{"formula": "fcc Co(001)", "case": "5.2 Å film", "xc": "DFT (PBEsol)", "γ_surf [J/m2]": 3.0, "experiment": "Co (Fm-3m): mean surface energy 2.282 J/m² (high temperature, near melting point)"}
{"formula": "CdHgZnSe3(11-20)", "sg": "P3m1", "case": "6.4 Å film", "xc": "DFT (PBEsol)", "remark": "doubtful: it includes the strain energy of another functional's geometry", "γ_surf [J/m2]": 0.4}